{"compound": "Cd5HgS5Te", "space_group": "P3m1", "system": "under 8 GPa pressure", "method": "Stillinger-Weber (force field)", "mean atomic volume [Å^3/atom]": 23.5}
{"compound": "AlBGaP3", "space_group": "Cm", "method": "HSE03", "mean atomic volume [Å^3/atom]": 17.1}